Calculated properties

Within HSE, interstitial H near the interface of SiO2 on relaxed Si0.5Ge0.5(001) (1.0 Å into the amorphous SiO2 from interface 2, bonded to 1 Ge + 1 Si at charge +1, bonded to 1 Si at charge -1) (remark: one site in one model) is found to have a total spin moment in charge state +1 of 0.00 μ_B, a shortest bond length of the H atom, to Si, charge state +1 of 1.528 Å and an atomic charge of H in the intrinsic atomic orbital basis, charge state +1 of -0.15 e. Within HSE, N_Si associated with H near the interface between SiO2 and Si(001), model 2 (8.3 Å into the Si from interface 1) (remark: one site in one model; the passivant doesn't stay bonded at the defect) is found to have a total spin moment in charge state 0 of 0.00 μ_B. Within HSE, interstitial O near the interface of SiO2 on the polar faces of Al0.25Ga0.75N (2.4 Å into the Al0.25Ga0.75N from interface 2, the N face, (000-1), of Al0.25Ga0.75N against SiO2, bonded to 2 Al + 2 Ga at charge +2, bonded to 2 Al + 1 Ga at charge -2) (remark: one site in one model) is found to have a total spin moment in charge state -2 of 0.00 μ_B, a shortest bond length of the O atom, to Ga, charge state -2 of 1.818 Å and an atomic charge of O in the intrinsic atomic orbital basis, charge state -2 of -0.87 e. interstitial H near the interface of SiO2 on relaxed Si0.25Ge0.75(001) (1.5 Å into the amorphous SiO2 from interface 2, bonded to 1 O at charge +1, bonded to 1 Si at charge -1) was studied in HSE (remark: one site in one model), where its total spin moment in charge state +1 equals 0.00 μ_B, its shortest bond length of the H atom, to O, charge state +1 equals 0.982 Å and its atomic charge of H in the intrinsic atomic orbital basis, charge state +1 equals 0.42 e. Within HSE, Al2O3/In0.5Ga0.5As(110) with As_Ga near the interface (5.0 Å into the In0.5Ga0.5As from interface 2, the lower (110) face of In0.5Ga0.5As against Al2O3, at a site bonded to 4 As) (remark: one site in one model) is found to have a total spin moment in charge state +1 of 1 μ_B, a shortest interatomic distance from the As atom to a bonded neighbor, As, charge state +1 of 2.542 Å, an atomic charge of As in the intrinsic atomic orbital basis, charge state +1 of 0.25 e and a largest local magnetic moment by Hirshfeld analysis, on As, charge state +1 of 0.18 μ_B. interstitial Si near the interface of Si4O5N2 on Si(001) (1.2 Å into the Si from interface 1, bonded to 1 N + 1 O + 1 Si at charge +2, bonded to 1 N + 3 Si at charge 0) was studied in HSE (remark: one site in one model), where its total spin moment in charge state +2 equals 0.00 μ_B, its shortest bond length of the Si atom, to O, charge state +2 equals 1.792 Å and its atomic charge of Si in the intrinsic atomic orbital basis, charge state +2 equals 0.65 e. vacant O site near the junction of GeO2 with the (111) surface of Ge (4.7 Å into the amorphous GeO2 from interface 1, at a site bonded to 2 Ge) was studied in HSE (remark: one site in one model), where its total spin moment in charge state +2 equals 0.00 μ_B and its d(Ge–Ge), shortest across the vacancy in the +2 charge state equals 5.02 Å. Within HSE, C substituting for Si near the SiO2/4H-SiC interfaces on the (0001) and (000-1) faces, model 3 (0.8 Å into the 4H-SiC from interface 1, the Si face, (0001), of 4H-SiC against SiO2, at a site bonded to 3 C + 1 O) (remark: one site in one model) is found to have a total spin moment in charge state 0 of 0.00 μ_B, a shortest bond length of the C atom, to O, charge state 0 of 1.470 Å and an atomic charge of C in the intrinsic atomic orbital basis, charge state 0 of 0.28 e. Within HSE, Si-site Zn near the a-SiO2/a-InGaZnO4 interface (5.7 Å into the amorphous SiO2 from interface 2, at a site bonded to 4 O) (remark: one site in one model) is found to have a total spin moment in charge state -1 of 1 μ_B, a shortest bond length of the Zn atom, to O, charge state -1 of 1.823 Å, an atomic charge of Zn in the intrinsic atomic orbital basis, charge state -1 of 1.54 e and a largest local magnetic moment by Hirshfeld analysis, on O, charge state -1 of 0.49 μ_B. a V_O–F pair near the orthorhombic Hf0.5Zr0.5O2(100)/amorphous SiO2 heterointerface (5.7 Å into the amorphous SiO2 from interface 1) was studied in HSE (remark: one site in one model), where its total spin moment in charge state -1 equals 0.00 μ_B, its shortest bond length of the F atom, to Si, charge state -1 equals 1.676 Å and its atomic charge of F in the intrinsic atomic orbital basis, charge state -1 equals -0.60 e. Within HSE, near-interfacial aluminum vacancy in the Al2O3/Al0.25Ga0.75N(0001) system (6.0 Å into the Al0.25Ga0.75N from interface 1, the Ga face, (0001), of Al0.25Ga0.75N against Al2O3, at a site bonded to 4 N) (remark: one site in one model) is found to have a total spin moment in charge state -3 of 0.00 μ_B and a d(N–N), shortest across the vacancy in the -3 charge state of 3.47 Å. Within HSE, a Ge vacancy with added 4 H near the interface of pseudomorphic Si0.5Ge0.5 on Si(001) (3.5 Å into the Si0.5Ge0.5 from interface 1) (remark: one site in one model) is found to have a total spin moment in charge state 0 of 0.00 μ_B.